{"compound": "3C-SiC", "space_group": "F-43m", "system": "Hf on C's site, neutral, Hf relaxed off the site, like an interstitial beside a vacancy", "method": "PBEsol (partly with r²SCAN force constants) + T-matrix", "remark": "not checked against measurements; from a small supercell, whose images affect the defect strongly", "frequency of resonant phonon scattering [THz]": 2.9}